DFT results

[SevenNet-0 (machine-learned potential)] Cr8Al (space group C2/m): lowest zone-centre optic mode frequency (negative when imaginary) = 82.42 1/cm